First-principles data

Ruddlesden-Popper Sr4Hf3O10 (stress-free) was studied in r2SCAN+rVV10 (remark: not checked against measurements; the Ruddlesden-Popper cell can't hold tilts that may lower it), where its energy relative to 3 perovskite SrHfO3 + 1 rock-salt SrO equals 114.6 meV per formula unit.